When Ni4RhPt5 in P4/mmm is calculated with r²SCAN, the energy of formation is -0.1 eV/atom. When Cd2TeSe in P3m1 is calculated with r²SCAN+rVV10, the electron density of states mass is 0.098 m_e, the effective density of conduction states at 300 K is 7.7e+17 per cm³, the distance to the next conduction band is 1.70 eV, the hole mass is 0.77 m_e, the hole density of states mass is 1.4 m_e and the effective density of valence states at 300 K is 4.2e+19 per cm³. We ran r²SCAN on CaZn3Al in I4mm and found that its interband ε2 (3 eV) is 13 and its interband ε2 (5 eV) is 4.5. We ran HSE06 on UAl3C3 in P63/mmc and found that its calculated band gap is 0.0 eV. We ran r²SCAN on Ca4Al in Ibam and found that its volume is 38 Å³/atom. When Nb4Re in R-3m is calculated with r²SCAN, the states at the Fermi level per eV per atom of its element (Nb 4d) is 0.70 and the states at the Fermi level per eV per atom of its element (Re 5d) is 0.27. We ran r²SCAN on Y2ScCBi in P4/mmm and found that its states at the Fermi level is 0.61 per eV per atom. When Ag6AuIn in P-6m2 is calculated with r²SCAN, the states at the Fermi level is 0.23 per eV per atom.